Ba3SrAu2O [C2/m], under uniaxial strain of +1% in the [010] direction, other dimensions fixed / r2SCAN / N(E) within ~0.2 eV of EF 0.745 states/eV per atom / E(ε) − E(0) 0.274 meV/atom / uniaxial stress (tension positive) 0.472 GPa
LaScP2 [R-3m] / OFR2 / ΔEf -1.6 eV per atom
ordered PbMg0.5Zn0.5Se2 [Pm] / DSH / calculated E_gap 2.6 eV
ZnBe2S2Se [C222] / PET-OMAD-S (machine-learned potential) / Hill-averaged shear modulus GH 54.21 GPa / polycrystalline Young's modulus (Hill) 135.5 GPa / ν (Hill average) 0.250 / polycrystalline longitudinal sound velocity 6.299 km s⁻¹ / transverse acoustic velocity vT in polycrystalline form 3.637 km s⁻¹ / Debye characteristic temperature from elastic data 484.3 K
Sc4AsS4 [C2/m] / PBEsol / N(E) within ~0.2 eV of EF 0.247 states/eV per atom / Hill-averaged shear modulus GH 50.25 GPa / polycrystalline Young's modulus (Hill) 122.8 GPa / ν (Hill average) 0.222 / polycrystalline longitudinal sound velocity 6.252 km s⁻¹ / transverse acoustic velocity vT in polycrystalline form 3.738 km s⁻¹
C12H8AgN5O3 [C2], at a pressure of 3 GPa / SOGGA11 / electron band mass 2.49 m₀
Ba2SrFe3O9 [P-3m1], +2.25% [11-20]/[1-100] shear strain / HISS (remark: doubtful: the cells may differ in a second way, such as a distortion that only some of them made, so their differences needn't come from the stated change) / maximum site-projected spin moment 3.746 Bohr magnetons
NbMo [Cmmm] / TPSS (remark: doubtful: it includes the strain energy of another functional's geometry) / energy relative to the Imm2 phase 16.76 meV/atom
C10H16N2O8Pd [P1] / evGW0@PBEsol / calculated minimum direct band gap 5.710 eV
CGa4Cl6O [R3m] / r²SCAN+D3(BJ) / direction-averaged hole mass mh (harmonic mean) 1.126 m₀
FeNiP [P-62m], on the lattice of FeNiAs / PBEsol / average nearest-neighbor distance ⟨dNN⟩ 2.281 Å / ⟨d⟩ from the P site to its 9 NNs 2.401 Å
BaCu2P2 [P4/nmm], +1.5% biaxial strain in the (001) plane / r2SCAN / (001) out-of-plane strain -1.476 %
CaLaSe2 [P4/mmm], +1.5% equibiaxial strain in (001) / PBEsol / mean atomic volume 27 Å3/atom
HfMnRhFe [F-43m] / PET-OMat-S (machine-learned potential) / ΔEf -0.3 eV per atom
V4Pd3Pt [Fmm2], in the unit cell of Ti4Pd3Pt / PBEsol / N(E) within ~0.2 eV of EF 1.244 states/eV per atom / electron spin polarization in an energy window around EF -17.20 % / maximum site-projected spin moment 0.470 Bohr magnetons
CoGeOS [P4/nmm] / r²SCAN+rVV10 / ΔEf -0.6 eV per atom
LaAu4Al3 [P4/mmm] / HSE06 / N(E) within ~0.2 eV of EF 0.408 states/eV per atom
CaFeNiSi2 [F222] / OFR2 (remark: doubtful: it includes the strain energy of another functional's geometry) / ΔEf -0.6 eV per atom
Ag7Ge [Fm-3m] / HSE06 / N(E) within ~0.2 eV of EF 0.304 states/eV per atom
Sc4Ag2MgAl [R-3m] / r2SCAN / density 4.481 g/cm^3 / average nearest-neighbor distance ⟨dNN⟩ 2.937 Å / a 4.886 Å / unit-cell edge length c 24.04 Å / ⟨d⟩ from the Mg site to its 8 NNs 3.048 Å
BeNa2GeO4 [I-4], on the lattice of BeAg2GeO4 / r2SCAN / average nearest-neighbor distance ⟨dNN⟩ 1.857 Å / ⟨d⟩ from the Na site to its 4 NNs 2.360 Å
Ti2CSb [P63/mmc] / OFR2 / N(E) within ~0.2 eV of EF 0.681 states/eV per atom
CdOsBr6 [R-3] / PBEsol / ΔEf -0.5 eV per atom
Nb2RuAl3 [P6_3/mmc] / WC / calculated E_gap 0.0 eV
C11b NbSi2 [I4/mmm], +2.25% shear strain between [100] and [001] / HSE06 / N(E) within ~0.2 eV of EF 0.238 states/eV per atom / mean Fermi velocity ⟨vF⟩ 8.748 10⁵ m/s
thortveitite-type In2Si2O7 / HSE06+BSE / BSE refractive index at 589 nm 1.860
LaF2I [R-3m] / PET-OMAD-S+D3(BJ) (machine-learned potential) / mean atomic volume 21 Å3/atom
La5Sb3 [P63/mcm] / WC / N(E) within ~0.4 eV of EF 1.055 states/eV per atom
GaB3NP3 [Pm] / optB88-vdW / N(E) within ~0.2 eV of EF 0.068 states/eV per atom
Hg3Zn3Se5Te [P3m1] / r2SCAN (remark: doubtful: the gap is so narrow that the bands may be crossed or inverted) / calculated E_gap 0.1 eV
NbPtSe2Te2 [P-3m1] / r²SCAN+rVV10 / bulk elastic modulus 40 GPa
AsAl3N3Sb [Cm] / r2SCAN / density 3.465 g/cm^3 / average nearest-neighbor distance ⟨dNN⟩ 1.933 Å / a 12.92 Å / lattice parameter b 3.097 Å / unit-cell edge length c 8.921 Å / conventional-cell β 120.8 deg